Q: What does GGA-PBEsol give for H6MgTl2Zn (Fm-3m, cubic)?
A: The electron effective mass m* is 0.24 m_0.

Q: What does PBE+D3(BJ) give for In2SSe (R3m, rhombohedral)?
A: The lowest Γ-point phonon frequency excluding acoustic modes (imaginary reported as negative) is 42.26 cm-1.